bare W(110), reaction Hf(OtBu)4 → C16H35HfO4* + H* (by C-H scission; Hf(OtBu)4 = tetrakis(tert-butoxo)hafnium) at a full inhibitor layer of butanal (bound by butanal → C4H7O* + ½ H2; 4.0 per nm²), less one molecule per cell,, 1.48 nm² cell
functional: r2SCAN+rVV10
reacting C-H distance at the transition state: 1.59 Å
reacting H-W distance at the transition state: 1.81 Å
reacting C-W distance at the transition state: 2.44 Å

free pair of neutral tungsten and bismuth atoms, b = 0 trajectory on the lowest electronic state found, as a function of relative translational energy
functional: scalar-relativistic ωB97M-V
remark: not checked against measurements
distance of closest approach (at 300 eV): 1.041 Å
distance of closest approach (at 1000 eV): 0.789 Å
distance of closest approach (at 3000 eV): 0.594 Å

an isolated pair of neutral Se and Cs atoms, lowest electronic state found, classical scattering by the repulsive part of the potential, by centre-of-mass energy
functional: scalar-relativistic LDA
remark: not checked against measurements
momentum-transfer cross section (at 100 eV): 5.37 Å²
momentum-transfer cross section (at 300 eV): 3.30 Å²
momentum-transfer cross section (at 1000 eV): 1.79 Å²
momentum-transfer cross section (at 3000 eV): 0.934 Å²

gaseous dmap⁻, singlet, anion of: 1-dimethylamino-2-propoxyl radical
functional: ωB97X-D3(BJ)
shortest C-H bond length: 1.103 Å
longest C-H bond length: 1.135 Å
C-C bond length: 1.558 Å
C-O bond length: 1.350 Å
shortest C-N bond length: 1.444 Å
longest C-N bond length: 1.465 Å

dissociation of adsorbed CH2CN into CHCN* and H* on Si-terminated CoSi2(111)
functional: RPBE//rev-vdW-DF2
remark: not checked against measurements
reaction energy (each species adsorbed separately): 0.15 eV

free pair of neutral yttrium and cadmium atoms, putative electronic ground state
functional: scalar-relativistic r2SCAN
energy of the next electron configuration found above the lowest (0.7 Å apart): 0.58 eV
energy of the next electron configuration found above the lowest (0.8 Å apart): 0.11 eV
energy of the next electron configuration found above the lowest (0.9 Å apart): 0.14 eV
energy of the next electron configuration found above the lowest (1 Å apart): 0.24 eV
energy of the next electron configuration found above the lowest (1.1 Å apart): 0.25 eV
energy of the next electron configuration found above the lowest (1.2 Å apart): 0.25 eV

amorphous InGaZnO4 (cooled at 270 K/ps), Zn atom (bonded to 5 O at 1.94 to 2.31 Å), defect-free, quenched sample 8
functional: HSE06 on r2SCAN geometries
remark: such values missed their lab check; a learned potential made the glass; the sign means little, as η is near 1
quadrupole coupling C_Q of ⁶⁷Zn: -19.5 MHz

ZrN in No. 225, freestanding 0.69-nm-thick (100)-oriented thin film, at 300 K, for charge transport in the [011] direction in a slab of 3 atomic planes
functional: PBEsol on rescaled r2SCAN geometries
remark: not checked against measurements
ballistic conductance per width: 8.89 G₀/nm
ballistic conductance per cross-sectional area: 1.01 ×10¹⁵ S/m²
ratio to the bulk's ballistic conductance per area: 0.882
ratio to the bulk's conductivity (at the same constant relaxation time): 0.784

gas-phase reaction GeH3Et → GeH3 + Et
functional: a collision-limit estimate on r2SCAN-D4//PBE0-D3(BJ)
remark: not checked against measurements
log10 of an upper bound on the high-pressure rate constant in s⁻¹ (200 °C): -12.2
log10 of an upper bound on the high-pressure rate constant in s⁻¹ (300 °C): -6.8
log10 of an upper bound on the high-pressure rate constant in s⁻¹ (400 °C): -3.0

free pair of neutral chlorine and scandium atoms, b = 0 trajectory on the lowest electronic state found, as a function of relative translational energy
functional: scalar-relativistic MP2
remark: not checked against measurements
distance of closest approach (at 1 eV): 1.652 Å
distance of closest approach (at 3 eV): 1.591 Å
distance of closest approach (at 10 eV): 1.448 Å
distance of closest approach (at 30 eV): 1.235 Å
distance of closest approach (at 100 eV): 0.945 Å
distance of closest approach (at 300 eV): 0.711 Å

the reaction RhCp(CO)2* + O* → Rh(CO)2* + cyclo[CH(O)CHCHCHCH]* on Rh(111) precovered with 5.1 O per nm², 1.57 nm² cell
functional: harmonic transition-state theory on optB88-vdW//rev-vdW-DF2
remark: the same calculation in rev-vdW-DF2 missed its lab check on clean surfaces' barriers; the barrier may be too low, as DFT didn't follow the whole path; DFT didn't follow the whole path; may be too fast, as any rise to the separated fragments isn't counted
log10 of the forward rate constant in s⁻¹ (200 °C, per site at unit coverages): -10.3
log10 of the forward rate constant in s⁻¹ (300 °C, per site at unit coverages): -6.1
log10 of the forward rate constant in s⁻¹ (400 °C, per site at unit coverages): -3.2

amorphous WO3 slab with a surface OH density of 4.1 per nm², modeling the native oxide on tungsten, reaction C2H5O* → C2H4 + O* + H* at a full inhibitor layer of ethanol (bound by EtOH + OH* → C2H5O* + H2O; 3.4 per nm²), in-plane cell area 1.46 nm²
functional: ωB97M-V//r2SCAN+rVV10
remark: r2SCAN+rVV10 missed its lab check on layers' densities and losses; a lower path may exist; may be too low, as electrons probably enter the slab's coarsely sampled conduction band; one patch of a glass that a learned potential made
activation barrier: 2.08 eV

regular O atom near the interface of amorphous Al2O3 on ZnO(11-20), 0.8 Å into the amorphous Al2O3 from interface 2, total charge +1, reaction: O-H → H on another O, sought towards the channel's middle
functional: r2SCAN + transition-state theory with a kT/h prefactor
remark: one path at one site in one model; the products have a lower arrangement; not checked against measurements
log10 of the zero-point-corrected reverse rate per second (at 125 °C): 2.1
log10 of the zero-point-corrected reverse rate per second (at 400 °C): 6.7

the reaction WOF4* + SiH3* → WOF3* + SiH3F* on Si-terminated tetragonal WSi2(112)
functional: RPBE//rev-vdW-DF2
remark: this method puts whole depositions too far uphill
reaction energy (each species adsorbed separately): -0.63 eV

Ir atom dissolved interstitially in amorphous Ru50Ta50, relaxation started from the biggest holes in the network, averaged over sites
functional: PBEsol on r2SCAN geometries
remark: the same calculation in r2SCAN missed its lab check; a learned potential made the glass; single hops understate the barrier to diffusion
barrier of the easiest single hop: 1.03 eV

bare (0001) face of ruthenium, butyltrihydroxysilane adsorbed, in-plane cell area 1.01 nm²
functional: transition-state theory on rev-vdW-DF2//r2SCAN+rVV10
remark: this method missed its lab check on desorption
Arrhenius activation energy of molecular desorption (250 °C): 1.27 eV
log10 of the rate constant of molecular desorption in s⁻¹ (150 °C): 4.0
log10 of the rate constant of molecular desorption in s⁻¹ (250 °C): 6.9
log10 of the rate constant of molecular desorption in s⁻¹ (350 °C): 8.8
log10 of the rate constant of molecular desorption in s⁻¹ (450 °C): 10.2

Si(100)-(2×1), with one F on each dimer atom, etch step (*Ge)SiF3 + *Ge-F → *Ge + *Ge + SiF4(g) (SiF4 leaving, with a neighbour's F; once the site has reacted with 2 F2; Ge in place of three of the site's Si neighbours), 1.18 nm² cell
functional: transition-state theory on r2SCAN+rVV10
remark: this method missed its lab check on barriers
log10 of the rate constant of crossing the barrier in s⁻¹ (25 °C): 3.1
log10 of the rate constant of crossing the barrier in s⁻¹ (250 °C): 7.4
log10 of the rate constant of crossing the barrier in s⁻¹ (600 °C): 9.6

C adatom on a freestanding 2H-MoTe2 monolayer
functional: HSE06
remark: the same atoms are lower as another defect; such sites, shapes and spins missed their lab check
height of the C atom above the sheet's outer atomic plane (charge -1): 0.00 Å
Bader charge of the C atom (charge -1): -1.26 e
distance from the C atom to its nearest neighbour, Mo (charge -2): 2.08 Å
Bader charge of the C atom (charge -2): -1.26 e

bare RuAl(110), Si atom (bonded to 2 H and 2 Cl) of intact adsorbed SiH2Cl2, coverage 1.00 per nm²
functional: r2SCAN ΔSCF on r2SCAN+rVV10 geometries
remark: not checked against measurements; at best metastable, as a reacted form is lower
core-level Si 2p3/2 binding-energy shift (relative to Si bonded to 2 H and 2 Cl in gaseous SiH2Cl2, after adding the adsorbate-free surface's work function): -1.63 eV
initial-state part of the Si 2p3/2 shift (relative to Si bonded to 2 H and 2 Cl in gaseous SiH2Cl2, after adding the adsorbate-free surface's work function): 1.05 eV
final-state (screening) part of the Si 2p3/2 shift (relative to Si bonded to 2 H and 2 Cl in gaseous SiH2Cl2, after adding the adsorbate-free surface's work function): -2.68 eV

CaHg3 in No. 194, r2SCAN lattice parameters and atomic positions
functional: r2SCAN with spin–orbit coupling
mean Fermi velocity: 8.08 ×10⁵ m/s

amorphous SiO2 with 4.1 OH per nm², band of the Si-O stretch of OH bonded to Mo and Si (mixed with the motion of the slab's own bonds; one mode per cell) at the reacting site before the step O-H* + O-MoCl4* → (O)2MoCl3* + HCl (earlier: MoCl5 binds at O-H and loses Cl as HCl), 1.5 nm² cell
functional: PBEsol
remark: such values missed their lab check in r2SCAN+rVV10; one small patch, and a learned potential made the glass; less sure, as it couples to atoms that were held
harmonic wavenumber: 811 cm-1

gas-phase dissociation CH2FCH=CH2⁺ → CHFCHCH2⁺ + H, parent molecule: 3-fluoropropene
functional: ωB97M-V//ωB97X-D3(BJ)
remark: not checked against measurements
dissociation energy at 0 K: 1.53 eV

gaseous Ru(CO)2(PMe3), name: dicarbonyl(trimethylphosphine)ruthenium
functional: binary-encounter-Bethe (BEB) theory on Hartree-Fock orbitals with an ωB97M-V threshold
remark: not checked against measurements; Hartree-Fock's electronic state may differ from DFT's
total electron-impact ionization cross section at 50 eV: 22.2 Å²
total electron-impact ionization cross section at 70 eV: 23.7 Å²
total electron-impact ionization cross section at 100 eV: 23.3 Å²
total electron-impact ionization cross section at 200 eV: 18.9 Å²
total electron-impact ionization cross section at 500 eV: 11.3 Å²
total electron-impact ionization cross section at 1000 eV: 6.88 Å²

the aqueous cleavage of the Si-N bond of Si(NH2)2-NH in the ring Si(NH2)2NH(SiH2NH)3 (a cluster model of silicon nitride) by HF, 3 further explicit waters, etchant at 1 mol/L, associative path
functional: r2SCAN-D4/SMD//B3LYP-D4
remark: this method missed its lab check; the change with temperature is unreliable; probably overstates the barrier, as another protonated group would leave first; ωB97M-V's Si-N barriers are far below those from measured etch rates
log10 of the Eyring rate per bond in s⁻¹ (80 °C, 1 mol/L of etchant): 5.0

amorphous 2:3:1 indium-gallium-zinc oxide, O atom (bonded to 3 In and 1 Ga at 1.93 to 2.41 Å), defect-free quenched configuration #2
functional: LAK on r2SCAN geometries
remark: such values missed their lab check; a learned potential made the glass
quadrupole coupling C_Q of ¹⁷O: 1.31 MHz

amorphous Al2O3 with 7.2 OH/nm², MoCl5 adsorbed on a full inhibitor layer of dichlorodimethylsilane (bound by SiMe2Cl2 + H* → SiC2H6Cl* + HCl; 3.6 per nm²), in-plane cell area 1.11 nm²
functional: optB88-vdW//r2SCAN+rVV10
remark: not checked against measurements; one patch of a glass that a learned potential made; the slab has a lower form
molecular adsorption energy (negative if bound): -0.67 eV

homogeneous gas reaction in which RhH(CO)4 and AlCl3 swap ligands to yield RhCl(CO)4 and AlHCl2
functional: collision-limit rate theory on PBE0-D3(BJ)//ωB97X-D3(BJ)
remark: not checked against measurements; no saddle was found, and the real rate may be far lower
log10 of an upper bound on the rate constant in cm³ molecule⁻¹ s⁻¹ (100 °C, high-pressure limit): -29.2
log10 of an upper bound on the rate constant in cm³ molecule⁻¹ s⁻¹ (200 °C, high-pressure limit): -24.9
log10 of an upper bound on the rate constant in cm³ molecule⁻¹ s⁻¹ (300 °C, high-pressure limit): -22.1
log10 of an upper bound on the rate constant in cm³ molecule⁻¹ s⁻¹ (400 °C, high-pressure limit): -20.1

the C54 TiSi2(001) / rock-salt TiN(001) junction, listed from the bottom up, matched at 7:15 surface cells, strained by up to 1.5%, each crystal's close-packed rows turned from the last one's by 2°, with a the shortest axis and c the longest
functional: r2SCAN
remark: this method missed its lab check; an idealized interface; it has moments that may be an artifact; a lower structure may exist
work of adhesion (between the lower TiSi2 and the upper TiN): 1.38 J/m²

interstitial H in amorphous In-Ga-Zn oxide (In:Ga:Zn = 5:1:3), 168-atom sample no. 2
functional: r2SCAN
remark: a learned potential made the glass; not checked against measurements; the RPA puts such levels lower in energy
transition level below conduction band (+1/-1, between each charge's most stable site, counting only the hydride at -1): -1.18 eV
transition level below conduction band (+1/-1, between each charge's most stable site): -1.10 eV

a-Si3N4 with an areal density of 4.3 per nm² for NH2 and 4.3 per nm² for NH, MoCl5 adsorbed on a full inhibitor layer of benzenethiol (bound by PhSH + NH2* → C6H5S* + NH3; 3.4 per nm²), less one molecule per cell,, in-plane cell area 1.16 nm²
functional: r2SCAN+rVV10
remark: not checked against measurements; one patch of a glass that a learned potential made; the slab has a lower form
molecular adsorption energy (negative if bound): -1.28 eV

splitting of chemisorbed CH3CH2CH2CH2 into adsorbed CH3CH2CH2CH and a hydrogen adatom on Al-terminated θ-CuAl2(001)
functional: r2SCAN+rVV10//rev-vdW-DF2
remark: not checked against measurements
reaction energy (each species adsorbed separately): -0.08 eV

wurtzite-structure Ga0.75Sc0.25N with 16.7% of its cation sites occupied by Al, zero stress, one Ga28Sc12Al8N48 special quasirandom structure (SQS), single-domain
functional: r2SCAN
remark: the same calculation in r2SCAN+rVV10 missed its lab check
piezoelectric constant d33: 9.2 pm/V
piezoelectric constant d31: -3.6 pm/V
piezoelectric constant d15: -2.9 pm/V
piezoelectric constant d33,f of a clamped film (along c): 5.96 pm/V